Simulation summary

CaRuAsF in P4/nmm, tetragonal; rev-vdW-DF2; density of electronic states g(E) within roughly 0.2 eV on either side of the Fermi level: 0.242 states/eV per atom